At the r2SCAN meta-GGA level, YScO2(O2) (space group Cm) (at 600 K) shows a lattice thermal conductivity within one 100 nm grain (a) of 5.3 W/(m K), a lattice thermal conductivity within one 100 nm grain (b) of 4.5 W/(m K) and a lattice thermal conductivity within one 100 nm grain (c) of 4.0 W/(m K).